DFT results

Calculations on Sr2Rh3Sn (space group R-3m) with vdW-DF2 yield a mean density of states in a window of roughly ±0.2 eV centred on EF of 0.630 states/eV per atom. Calculations on ordered Cd0.25Zn0.75S0.5Se0.5 (space group R3m) with r2SCAN (remark: doubtful) yield a static dielectric constant κ of 9.